At the r2SCAN on r2SCAN+rVV10 geometries level, a C atom (in C9H24HfN3; bonded to 3 H and N; one of 3 alike) of the adsorbed product of the step Si-H* + Hf(NEtMe)4 → Si-Hf(NEtMe)3* + HNEtMe on Si(111), with one H on each top Si atom (coverage 0.87 per nm²) (remark: the product may have lower forms) shows a Bader atomic charge q(C) in the electronic ground state of 0.43 e, a Bader charge on C in the core-hole state, including the charge of the hole of -0.76 e and a ΔN_Bader of the adsorbate (core-hole state minus ground state, overestimates charge transfer) of 0.16.